[r²SCAN] Pt6AuZn (P4/mmm): elastic shear modulus = 56.3 GPa, Young's modulus = 156 GPa, Poisson's ratio (μ) = 0.39, calculated density = 19.5 g cm⁻³, modulus of hydrostatic compression = 237 GPa, universal anisotropic index = 0.54
[r²SCAN] SrPdAlSi₂ (I4̄m2, No. 119): elastic shear modulus = 56.6 GPa, Young's modulus = 141 GPa, Poisson's ratio (μ) = 0.25, calculated density = 4.94 g cm⁻³, modulus of hydrostatic compression = 93.7 GPa, universal anisotropic index = 0.14
[r²SCAN] Cr₂FeC (Pnma, No. 62): elastic shear modulus = 106 GPa, Young's modulus = 257 GPa, Poisson's ratio (μ) = 0.22, calculated density = 7.07 g cm⁻³, modulus of hydrostatic compression = 151 GPa, universal anisotropic index = 0.70
[r2SCAN+rVV10] YTeO₃(NO₃) (Cmce, No. 64): elastic shear modulus = 25.0 GPa, Young's modulus = 62.1 GPa, Poisson's ratio (μ) = 0.24, calculated density = 4.23 g cm⁻³, modulus of hydrostatic compression = 35.5 GPa, universal anisotropic index = 2.4
[r²SCAN] Ba2Cu(BO3)2 (C2/m): elastic shear modulus = 28.5 GPa, Young's modulus = 75.7 GPa, Poisson's ratio (μ) = 0.33, calculated density = 5.04 g cm⁻³, modulus of hydrostatic compression = 56.9 GPa, universal anisotropic index = 3.3
[r2SCAN+U] BaSnVF₆ (P1, No. 1): elastic shear modulus = 17.4 GPa, Young's modulus = 45.8 GPa, Poisson's ratio (μ) = 0.31, calculated density = 5.08 g cm⁻³, modulus of hydrostatic compression = 34.1 GPa, universal anisotropic index = 2.0
[r²SCAN] MgPt₂AuO₆ (Cmmm, No. 65): elastic shear modulus = 54.4 GPa, Young's modulus = 149 GPa, Poisson's ratio (μ) = 0.37, calculated density = 10.1 g cm⁻³, modulus of hydrostatic compression = 194 GPa, universal anisotropic index = 2.2
[r2SCAN+rVV10] BaSrCuAl (R3m, No. 160): elastic shear modulus = 4.3 GPa, Young's modulus = 11.8 GPa, Poisson's ratio (μ) = 0.37, calculated density = 3.68 g cm⁻³, modulus of hydrostatic compression = 15.3 GPa, universal anisotropic index = 3.1
[r²SCAN] MgNiAu₂ (P4/mmm, No. 123): elastic shear modulus = 48.7 GPa, Young's modulus = 131 GPa, Poisson's ratio (μ) = 0.34, calculated density = 13 g cm⁻³, modulus of hydrostatic compression = 137 GPa, universal anisotropic index = 1.3
[r2SCAN+U] PdCrF₆ (P1̄, No. 2): elastic shear modulus = 33.0 GPa, Young's modulus = 81.2 GPa, Poisson's ratio (μ) = 0.23, calculated density = 4.72 g cm⁻³, modulus of hydrostatic compression = 47.0 GPa, universal anisotropic index = 3.0
[r²SCAN] nonacobalt octasulfide (Fm3̄m, No. 225): elastic shear modulus = 72.1 GPa, Young's modulus = 179 GPa, Poisson's ratio (μ) = 0.24, calculated density = 5.68 g cm⁻³, modulus of hydrostatic compression = 116 GPa, universal anisotropic index = 0.03 [experiment: density = 5.34 g/cm³ (pentlandite, X-ray cell)]
[r²SCAN] MoZn₃ (Pm3̄m, No. 221): elastic shear modulus = 88.9 GPa, Young's modulus = 224 GPa, Poisson's ratio (μ) = 0.26, calculated density = 8.66 g cm⁻³, modulus of hydrostatic compression = 154 GPa, universal anisotropic index = 0.18
[r²SCAN] Ti₄BTe₂ (I4/m, No. 87): elastic shear modulus = 52.0 GPa, Young's modulus = 129 GPa, Poisson's ratio (μ) = 0.24, calculated density = 6.10 g cm⁻³, modulus of hydrostatic compression = 80.3 GPa, universal anisotropic index = 0.18
[r²SCAN] Ti2W2Mn (I4/mmm): elastic shear modulus = 75.1 GPa, Young's modulus = 194 GPa, Poisson's ratio (μ) = 0.29, calculated density = 11.1 g cm⁻³, modulus of hydrostatic compression = 153 GPa, universal anisotropic index = 0.07
[r²SCAN] Na2Mg2P3O9N (P213): elastic shear modulus = 38.5 GPa, Young's modulus = 98.5 GPa, Poisson's ratio (μ) = 0.28, calculated density = 2.91 g cm⁻³, modulus of hydrostatic compression = 74.2 GPa, universal anisotropic index = 1.2
[r²SCAN] Au₅Al₄ (Immm, No. 71): elastic shear modulus = 34.3 GPa, Young's modulus = 94.4 GPa, Poisson's ratio (μ) = 0.38, calculated density = 12.2 g cm⁻³, modulus of hydrostatic compression = 122 GPa, universal anisotropic index = 1.6
[r²SCAN] V12Cr (R-3m): elastic shear modulus = 53.7 GPa, Young's modulus = 145 GPa, Poisson's ratio (μ) = 0.35, calculated density = 6.20 g cm⁻³, modulus of hydrostatic compression = 158 GPa, universal anisotropic index = 0.19
[r²SCAN] LaScCu₂Ga₂ (P3̄m1, No. 164): elastic shear modulus = 52.5 GPa, Young's modulus = 131 GPa, Poisson's ratio (μ) = 0.25, calculated density = 6.47 g cm⁻³, modulus of hydrostatic compression = 87.3 GPa, universal anisotropic index = 0.43
[r²SCAN] FeHf₈Te₆ (Pmmn, No. 59): elastic shear modulus = 40.0 GPa, Young's modulus = 99.7 GPa, Poisson's ratio (μ) = 0.25, calculated density = 9.95 g cm⁻³, modulus of hydrostatic compression = 65.2 GPa, universal anisotropic index = 0.23
[r²SCAN] monoclinic zirconium oxide: elastic shear modulus = 91.6 GPa, Young's modulus = 237 GPa, Poisson's ratio (μ) = 0.29, calculated density = 5.78 g cm⁻³, modulus of hydrostatic compression = 176 GPa, universal anisotropic index = 0.74 [experiment: shear modulus = 96 GPa (monoclinic, polycrystal, 298 K), Young's modulus = 241 GPa (monoclinic), Poisson's ratio = 0.3 (monoclinic, ceramic), density = 5.83 g/cm³ (monoclinic, theoretical density), bulk modulus = 210 GPa (ZrO2 type, 7-coordinated)]
[r²SCAN] TaFe₄Al₃ (P4/mmm, No. 123): elastic shear modulus = 107 GPa, Young's modulus = 261 GPa, Poisson's ratio (μ) = 0.21, calculated density = 7.83 g cm⁻³, modulus of hydrostatic compression = 152 GPa, universal anisotropic index = 0.22
[r2SCAN+rVV10] BaCa₂ZnSe₄ (Cmcm, No. 63): elastic shear modulus = 25.9 GPa, Young's modulus = 65.9 GPa, Poisson's ratio (μ) = 0.27, calculated density = 4.61 g cm⁻³, modulus of hydrostatic compression = 48.2 GPa, universal anisotropic index = 0.65
[r²SCAN] Zr₄PtSi (P4/mcc, No. 124): elastic shear modulus = 48.5 GPa, Young's modulus = 130 GPa, Poisson's ratio (μ) = 0.34, calculated density = 8.17 g cm⁻³, modulus of hydrostatic compression = 137 GPa, universal anisotropic index = 0.35
[r2SCAN+rVV10] Ba₂SrSnS₄ (Imma, No. 74): elastic shear modulus = 27.8 GPa, Young's modulus = 70.7 GPa, Poisson's ratio (μ) = 0.27, calculated density = 4.33 g cm⁻³, modulus of hydrostatic compression = 51.6 GPa, universal anisotropic index = 1.3